DFT results

crystal; space group; case; method; formation enthalpy [eV per atom]
Ag2AlGaS4; I-4; 1 + 1 superlattice; DFT (r2SCAN); -0.78